Computed values

gaseous Au(C2H4)⁺, singlet, cation of: (ethylene)gold by ωB97X-D3(BJ) -> Au-C distance (center to ligand) 2.195 Å
ZrO2:Ge (space group P42/nmc, 12.5 at.% Ge on a cation basis, dopants successively filling neighboring cation planes ⊥ the polar phase's a axis), Zr28Ge4O64 supercell, zero stress by r2SCAN+rVV10 -> effective coordination number of Ge 4.7, mean bond length of Ge 1.849 Å, effective coordination number of Zr 6.6, mean bond length of Zr 2.145 Å, effective coordination number of O 3.0, mean bond length of O 2.084 Å
cubic NiAl in Pm-3m, cubic, vacancy-mediated Pd diffusion, substitutional on the Ni site, paired with V_Ni by DFT-r2SCAN (remark: not checked against measurements; an upper bound; activation energies built on it missed their lab check) -> migration barrier (in all three dimensions) 2.76 eV, top of the highest hop in which the guest moves (above the lowest guest-vacancy pair) 2.57 eV
H-covered Si(001)-2×1 with rebonded SB steps, reaction SiH2(g) + H* → SiH3* (insertion in a surface bond) at a surface Si atom that is rebonded to a step, 4.73 nm² cell by ωB97M-V//r2SCAN+rVV10 with a CCSD(T) cluster correction (remark: not checked against measurements; a structure isn't fully relaxed) -> reaction energy (from the separated reactants to the product) -2.73 eV
bare monoclinic HfO2(-111), surface Hf atom (bonded to 6 O, and to O of the adsorbate; 1.3 Å below the adsorbate-free surface's top heavy atom; one of 2 alike) beside intact adsorbed hexafluoroacetylacetone (enol), coverage 0.76 per nm² by HSE06 ΔSCF on r2SCAN+rVV10 geometries (remark: its lab check passed, but had no case like this; at best metastable, as a reacted form is lower; less sure for a transition metal in a compound) -> core-level Hf 4f7/2 binding-energy shift (relative to the substrate's own line) -0.05 eV
gaseous WI5⁺, singlet, cation of: tungsten pentaiodide by PBE0-D3(BJ)//ωB97X-D3(BJ) (remark: a ground state's spin is unsure; the ion may have a lower form) -> electronic energy of the triplet relative to the singlet 0.19 eV
hydroxylated (0001) face of α-phase Al2O3 carrying 15.3 × 10¹⁴ bridging OH/cm², etch step *Al + *OH + HCl(g) + H2O(g) → *Al-Cl + H2O(g) + H2O(g) (HCl turning OH into H2O, with H2O as the proton's relay), 1.37 nm² surface cell by RPBE//r2SCAN+rVV10 (remark: not checked against measurements) -> reaction energy (from the separated reactants to the separated products) 0.34 eV, reaction energy (from the separated reactants to the adsorbed products, before desorption) -0.08 eV, desorption energy of both gaseous products 0.43 eV
reaction Rh(acac)(CO)* → Rh(acac)* + CO* on Rh(111), acac: acetylacetonate by harmonic transition-state theory on optB88-vdW//rev-vdW-DF2 (remark: the same calculation in rev-vdW-DF2 missed its lab check on barriers) -> log10 of the forward rate constant in s⁻¹ (200 °C) 7.9, log10 of the forward rate constant in s⁻¹ (300 °C) 8.9, log10 of the forward rate constant in s⁻¹ (400 °C) 9.5, log10 of the backward rate constant in s⁻¹ (300 °C, per site at unit coverages) 12.4
thermal atomic layer deposition of NiSi on the Ni/Si-terminated NiSi(111) surface using sequential pulses of Ni(iPr-DAD)2, Si2Cl6 and H2, doses: 10 Pa for 2 s then 100 Pa for 10 s then 100 Pa for 10 s, with 5 s purges, iPr-dad: 1,4-diisopropyl-1,4-diazabutadiene by a mean-field microkinetic model on optB88-vdW//rev-vdW-DF2 (worse than guessing on published processes) (remark: this model missed its lab check; growth from the precursor alone may be false; the model has no sink for the precursor's carbon, so any that stays limits growth; no growth of NiSi, with solid C favoured; that may be false, as this functional puts deposition too far uphill) -> net Ni growth per cycle (200 °C) 0.00 atoms/nm², net Si growth per cycle (200 °C) 0.00 atoms/nm²
O dangling bond (back-bonded to two Hf atoms) with added H near the amorphous HfO2/monolayer WSe2 interface, distance from interface 1 into the amorphous HfO2: 1.5 Å by HISS (remark: one site in one model; shallow levels aren't counted; a lower structure may be missing) -> stable charge across the gap of monolayer WSe2 0.00 e
first intermediate along the pathway for aqueous Zr–O cleavage by H3PO4 in ZrO2 modeled as the ZrF3-OZr(OH)3 cluster, 3 further explicit waters, etchant at 1 mol/L, a path on which the metal first binds the new group; at this point: with the bond whole and a new group other than water on the metal by B3LYP-D4/C-PCM -> Zr-O distance (bond to the leaving group) 1.974 Å
InGaZnO4 (R3m) with Zr on 11.1% of the Ga sites (1.4×10²¹ cm⁻³), crystal with Ga and Zn in separate layers, periodic array of neutral dopants, at the undoped r2SCAN lattice, no spin-orbit coupling by TASK on r2SCAN geometries (remark: the same calculation in HSE06 missed its lab check) -> calculated change in the band gap (undoped host with as many electrons in jellium) -0.034 eV, rise of the absorption edge (undoped host with as many electrons in jellium) 1.243 eV, optical effective mass (undoped host with as many electrons in jellium) 0.473 m_e, unscreened plasma energy (undoped host with as many electrons in jellium) 1.99 eV
substrate-free ZrO2 film with a thickness of 8 cation layers, cut parallel to the (101) plane of the polar Pca21 crystal, polar axis along c, 1 O replaced by NH on each surface per 37 Å² cell by one-shot HSE06 on r2SCAN+rVV10 orbitals and geometries (remark: not checked against measurements; it may have no barrier to the lower form; sensitive to the arrangement of H; only metastable; the k-mesh can miss a band edge) -> ionisation energy (polarization's positive face) 4.15 eV, ionisation energy (polarization's negative face) 6.42 eV, electron affinity (polarization's positive face) 1.42 eV, electron affinity (polarization's negative face) 3.69 eV, calculated band gap (counting any surface states) 2.74 eV
heterobilayer with WS2 on top of polar CuInP2S6, 2x2 on 1x1, misfit strain in the polar layer, its P away from WS2, Cu-free side at the interface by rev-vdW-DF2 (remark: not checked against measurements) -> valence band offset (WS2's edge minus the polar layer's) 0.620 eV, valence band edge of WS2 relative to the vacuum below the polar layer -5.524 eV, conduction band offset (WS2's edge minus the polar layer's) 1.237 eV, conduction band edge of WS2 relative to the vacuum below the polar layer -3.637 eV
abstraction reaction MoCl5 + H → MoCl4 + HCl in the gas phase by ωB97M-V//ωB97X-D3(BJ) (remark: this method missed its lab check on activation energies) -> activation enthalpy at 298 K (from separated reactants, triplet path) 2.2 kJ/mol
sinoite (Si2N2O), defect pair of a N monovacancy and antisite O on the N sublattice, charge 0, atom: Si with 1 O at 1.66 Å, 1 N at 1.80 Å and 2 Si at 2.30 to 2.47 Å, 1.1 Å from the defect by PBEsol ΔSCF on r2SCAN geometries (remark: such values missed their lab check; the frozen core may make Si's shifts 10 to 20% too large) -> core-level Si 2p binding-energy shift (relative to the perfect crystal) -0.82 eV
alpha-quartz SiO2 in P3221, trigonal, defect pair of an interstitial H atom and an As-on-Si substitution, charge +1, spin 1/2, about C1 symmetry, nucleus: Si with 4 O at 1.60 to 1.65 Å, 3.19 Å from the atom with the most spin by DD-PBE0 on HSE06 geometries (remark: this charge is never the stable one) -> net spin on the atom (in its Voronoi cell) 0.005 electrons
amorphous indium gallium oxide with an atomic In:Ga ratio of 1:2, O atom (bonded to 2 In and 2 Ga; 3.28 Å from the defect) at interstitial H (charge -1; as a hydroxyl; nearest metals Ga at 2.4 Å, In at 2.5 Å, In at 2.8 Å, Ga at 2.9 Å and Ga at 3.0 Å) by DFT-r2SCAN (remark: not checked against measurements; a learned potential made the glass; it may ionize in a larger cell; metals trap two of the electrons, and in HSE06 such forms are almost never as stable as charge +1; without the cell's charged background, about 0.2 eV higher per unit of positive charge; with the core hole its sign may differ) -> initial-state O 1s binding-energy shift (relative to its element's mean in the defect-free film) 0.30 eV, initial-state O 1s binding-energy shift (relative to the same atom without the defect) -0.04 eV
SF4CF3⁻ + F dissociation channel of electron attachment to an isolated CF3SF5 molecule, parent molecule: trifluoromethylsulfur pentafluoride by PBE0-D3(BJ)//ωB97X-D3(BJ) (remark: not checked against measurements) -> thermochemical threshold energy at 0 K 0.13 eV
Cl substituting for Sc at the Σ3 (112)[1-10] symmetric tilt grain boundary in L12 Al3Sc, substituting for Sc 1.8 Å from the boundary plane, one solute atom per 1.64 nm² by DFT-r2SCAN (remark: not checked against measurements; the solute relaxes over 1 Å off that site) -> segregation energy from a substitutional site in bulk Al3Sc (negative if bound) -0.54 eV
CH3CHCHC adsorbed on CsCl-type RuSi(110) with Ru/Si termination by rev-vdW-DF2 -> net Bader charge on the adsorbate -1.03 e, work function change on adsorption (one adsorbate per 0.97 nm²) -0.64 eV, highest harmonic wavenumber of the adsorbate 3028 cm-1
amorphous SiCN:H with a hydrogen content of 21 at.% (simulation cell Si46N32C26H28), reaction Si-C + H2O → Si-OH + H-C of one molecule with one Si-C bond, at one 1.92 Å bond picked for a low transition state, with the attacked Si bonded to 1 H, 1 N and 2 C, and the leaving C to 1 H and 3 Si at angles of 97°, 112° and 133° to the bond by r2SCAN+rVV10 (remark: this method missed its lab check on reaction energies; the glass is a bond-switching model; this glass's gap and easiest reactions may be those of defects) -> reaction energy (from the free gas and the empty glass, negative if favourable) -1.27 eV
surface reaction MoF6(ads) + AlH3(ads) → MoF5(ads) + AlH3F(ads) on Mo(110) by harmonic transition-state theory on optB88-vdW//rev-vdW-DF2 (remark: the same calculation in rev-vdW-DF2 missed its lab check on barriers; an adsorbed state has a lower form, perhaps behind a barrier; only an estimate, as no saddle converged; a reactant or product has no intact minimum; further bonds break past the saddle) -> log10 of the forward rate constant in s⁻¹ (200 °C, per site at unit coverages) -2.4, log10 of the forward rate constant in s⁻¹ (300 °C, per site at unit coverages) 0.2, log10 of the forward rate constant in s⁻¹ (400 °C, per site at unit coverages) 2.0
gaseous Mo(C2H4)(CO)2, name: dicarbonyl(ethylene)molybdenum by ωB97X-D3(BJ) -> shortest Mo-C distance (center to ligand) 1.900 Å, longest Mo-C distance (center to ligand) 2.168 Å, C-Mo-C angle 82 degrees, C-Mo-C2H4 angle 96 degrees